Relaxed structures from a DFT study of perovskite BaTiO3 with 1 Zn for Ba in 8 formula units; stress-free

They can include metastable forms, forms that only their symmetry keeps from distorting, and reference structures, such as a clean host or a free molecule. Many lattices were held, and may come from another functional. Learned potentials proposed many of the starting structures, and made any amorphous part.

A crystal, started in the perovskite structure (Ba7Ti8ZnO24), relaxed in PBEsol with the lattice free:
{"group": "P4mm", "cell": {"a": 7.868, "c": 8.239}, "sites": [["Ba", "1a", 0, 0, 0.479], ["Ba", "1b", 0.5, 0.5, 0.0048], ["Ba", "1b", 0.5, 0.5, 0.4869], ["Ba", "2c", 0, 0.5, 0.0006], ["Ba", "2c", 0, 0.5, 0.4922], ["O", "4d", 0.2491, 0.2491, 0.5229], ["O", "4d", 0.253, 0.253, 0.0136], ["O", "4e", 0, 0.2416, 0.7694], ["O", "4e", 0, 0.2539, 0.2622], ["O", "4f", 0.2468, 0.5, 0.7602], ["O", "4f", 0.2499, 0.5, 0.2581], ["Ti", "4d", 0.2465, 0.2465, 0.2308], ["Ti", "4d", 0.2533, 0.2533, 0.7419], ["Zn", "1a", 0, 0, 0.8601]]}

A crystal, started in the perovskite structure (Ba7Ti8ZnO24), relaxed in r2SCAN+rVV10 with the lattice free:
{"group": "P4mm", "cell": {"a": 7.886, "c": 8.275}, "sites": [["Ba", "1a", 0, 0, 0.4812], ["Ba", "1b", 0.5, 0.5, 0.0046], ["Ba", "1b", 0.5, 0.5, 0.4875], ["Ba", "2c", 0, 0.5, 0.0006], ["Ba", "2c", 0, 0.5, 0.493], ["O", "4d", 0.2491, 0.2491, 0.5241], ["O", "4d", 0.2516, 0.2516, 0.0137], ["O", "4e", 0, 0.2405, 0.7693], ["O", "4e", 0, 0.2534, 0.2616], ["O", "4f", 0.2468, 0.5, 0.7602], ["O", "4f", 0.2496, 0.5, 0.2568], ["Ti", "4d", 0.246, 0.246, 0.2298], ["Ti", "4d", 0.2531, 0.2531, 0.7419], ["Zn", "1a", 0, 0, 0.8638]]}

A crystal, started in the perovskite structure (Ba7Ti8ZnO24), relaxed in LDA with the lattice free:
{"group": "P4mm", "cell": {"a": 7.822, "c": 8.051}, "sites": [["Ba", "1a", 0, 0, 0.4807], ["Ba", "1b", 0.5, 0.5, 0.0057], ["Ba", "1b", 0.5, 0.5, 0.4902], ["Ba", "2c", 0, 0.5, 0.0024], ["Ba", "2c", 0, 0.5, 0.495], ["O", "4d", 0.2487, 0.2487, 0.5186], ["O", "4d", 0.2536, 0.2536, 0.0109], ["O", "4e", 0, 0.2406, 0.7688], ["O", "4e", 0, 0.2541, 0.2612], ["O", "4f", 0.2465, 0.5, 0.7585], ["O", "4f", 0.25, 0.5, 0.2582], ["Ti", "4d", 0.2467, 0.2467, 0.2346], ["Ti", "4d", 0.253, 0.253, 0.7441], ["Zn", "1a", 0, 0, 0.863]]}
